{"formula": "Ru(0001), with a quarter layer of O in hcp hollows (2×2), after adsorbing 11.9 F per nm²", "case": "1.01 nm² cell", "xc": "r2SCAN+rVV10", "remark": "a rebuilt layer, which a real surface needn't reach; from a provisional projection", "mean F-Ru ICOHP (added F bonded to 1 Ru) [eV]": -4.61, "mean F-Ru bond order ICOBI (added F bonded to 1 Ru)": 0.61}